Calculated properties

According to r2SCAN+D3(BJ), Li4Ge4AsP3 in R3m (remark: doubtful: it includes the strain energy of another functional's geometry) has an energy of mixing ΔE_mix (reference states: LiGeP and LiGeAs, both in space group R3m) of 3.056 meV/atom.